First-principles data

formula; space group; method; remark; enthalpy of mixing ΔH_mix from the Immm end members Nb2NiSi2 and Ta2NiSi2 [meV/atom]
TaNbNiSi2; Cm; DFT (LDA); doubtful: it includes the strain energy of another functional's geometry; -1.042